Simulation summary

OH-terminated SiO$_{2}$(101) (α-cristobalite, single silanols, 4.9 OH nm⁻²), etch step (*NH)SiF3 + HF(g) → *NH2 + SiF4(g) (HF breaking the last Si-N back bond), 1.63 nm² cell by HSE06-D3(BJ)//r2SCAN+rVV10 with a ωB97M-V cluster correction (remark: not checked against measurements; the reference surface relaxed to a lower form) => adsorption energy E$_{ads}$ before reaction (negative = exothermic) -0.57 eV, reaction energy ΔE$_{r}$ (free reactants → free products) -0.34 eV, energy change on forming the adsorbed products from the separated reactants -0.70 eV, desorption energy of the gas-phase product 0.35 eV
H-terminated Si(100)-(2×1) with one H per dimer atom, reaction Si-H* + Ta(NMe2)5 → Si-NMe2* + TaH(NMe2)4 (ligand's swap with surface hydrogen), 1.18 nm² cell by rev-vdW-DF2//r2SCAN+rVV10 (remark: not checked against measurements) => adsorption energy E$_{ads}$ of the reactant (negative = exothermic) -0.80 eV, reaction energy after byproduct desorption, relative to the separated reactants 0.06 eV, pre-desorption reaction energy E$_{rxn}$ (vs. separated reactants) 0.11 eV, desorption energy of the gas-phase product -0.05 eV